Simulation summary

NaPbBi2 (No. 35)
functional: DFT (r2SCAN)
formation energy: -0.17 eV atom⁻¹

TlHg4Se5 (No. 160)
functional: DFT (r2SCAN)
formation energy: -0.23 eV atom⁻¹

BaSnO2 (P21/c)
functional: r2SCANh
calculated band gap E_g: 2.31 eV

TaNb2C3 (No. 12), isolated As impurity
functional: DFT (r2SCAN)
solution energy of As on the C site: 3.11 eV
E_sol(As_C) at the solubility limit: 3.55 eV
As_C defect relaxation volume ΔV_rel: 13.5 Å3

InAsS4 (I-4), interstitial O
functional: the study of a defect (r2SCAN, against HSE06's band edges)
defect formation energy E_f (E_F at midgap, most favorable chemical potentials): 1.31 eV
interstitial formation energy at mid-gap (elemental reference): -0.64 eV

mercury(II) hydroxide fluoride (Hg(OH)F) (No. 19)
functional: hybrid DFT (HSE06)
calculated smallest valence-to-conduction band separation at the same k-point: 3.03 eV
calculated E_g^SOC: 2.60 eV

nickeline (nickel arsenide)
functional: DFT-PBEsol
crystal density: 8.00 g/cc
energy above the convex hull of competing phases: 7 meV/atom
N(E_F): 0.55 per eV per atom
experimental value: density = 7.78 g/cm³

zircon-type yttrium arsenate (No. 141)
functional: G0W0@r2SCAN
offset of the lowest direct bandgap above the fundamental bandgap in one-shot GW before excitonic corrections: 0.00 eV

CaTh(AsO4)2 (I-4m2)
functional: r2SCAN+U, scaled to measurement
r²SCAN+U emission energy E_em of Mn²⁺: 2.59 eV

Ta5Ge2As (I4/mcm), (213) surface
functional: DFT (r2SCAN)
surface energy γ: 1.70 J/m²

Ba3O (R-3), (11-23) surface
functional: DFT (r2SCAN)
WF: 2.61 eV

RbSn3Te4(010) slab (No. 65), alternative termination
functional: r2SCAN+rVV10
remark: perhaps lowered by a distortion
surface energy γ: 0.24 J/m²

scheelite-type lutetium orthovanadate
functional: G0W0 with spin-orbit coupling
calculated band gap E_g: 4.52 eV
experimental value: LuVO4 (I41/amd): band gap = 3.8 eV (single crystal)

tetragonal silver indium sulfide
functional: r2SCAN+rVV10
formation energy: -0.55 eV atom⁻¹

MnFeB3(010) slab (No. 63)
functional: DFT (r2SCAN)
remark: on (010), next to B and Fe, at a higher saddle than the lowest, with the bond at 1.74 Å
energy of the N2 dissociation transition state with the r2SCAN functional: 2.364 eV

alpha-titanium aluminum carbide 312, neutral carbon monovacancy
functional: DFT (r2SCAN)
vacancy-induced change in total magnetic moment: 0.00 μB

YGa (No. 63)
functional: r2SCAN+rVV10
compression modulus: 74 GPa

Na4SeS(101) slab (No. 123)
functional: HSE06, as a correction to r2SCAN+rVV10
HSE06 ionisation potential (IP): 4.47 eV
E_vac − E_CBM (HSE06, most stable face): 1.04 eV

GeIrTe (Pbca)
functional: DFT (r2SCAN)
V/N: 19.9 A^3/atom

Ge4Se9(001) slab (No. 29)
functional: r2SCAN+rVV10
surface energy γ: 0.11 J/m²

Bi3GeSe6 (Cmc21)
functional: r2SCAN+rVV10
shear modulus μ: 13 GPa
Young modulus: 36 GPa

LiHg3(30-31) slab (No. 194)
functional: DFT (r2SCAN)
WF: 3.97 eV

Zr2N2Se (No. 194)
functional: the study of doping limits (r2SCAN, against HSE06's band edges)
n-type doping limit below the conduction band minimum: -1.42 eV
E_pin(p-type) − E_VBM: -0.06 eV

Fe4Pt5 (I4/mmm), (211) surface
functional: DFT (r2SCAN)
surface energy γ: 2.02 J/m²